beta-Si₃N₄, Pt interstitial defect | DFT-HSE06 | distance between Pt and its nearest neighbor N in the +2 charge state 2.40 angstrom | distance between Pt and its nearest neighbor N in the +1 charge state 2.37 angstrom | distance between Pt and its nearest neighbor N in the 0 charge state 2.36 angstrom | distance between Pt and its nearest neighbor Si in the -2 charge state 2.47 angstrom